r2SCAN gives ZrTi2CdC2 (zirconium titanium cadmium carbide) (space group P63/mmc, hexagonal) a density of 6.16 g/cm³, an energy above competing phases of 32 meV/atom, a cohesive energy of 5.98 eV/atom and a states at Fermi level of 0.37 per eV per atom.

Experiment gives In2S3 (I41/amd) a density of 4.63 g/cm³ and a cohesive energy of 3.45 eV per atom (heats of formation). r2SCAN+rVV10 gives In2S3 (indium(III) sulfide) (space group Cc, monoclinic) a density of 4.18 g/cm³ and a cohesive energy of 3.61 eV/atom.